MnCdTe2 (space group #164) | PBE (remark: not the ground state) | formation energy from the elements: -0.2 eV atom⁻¹
InGaN2 (space group #123) | PBE | formation energy from the elements: 0.3 eV atom⁻¹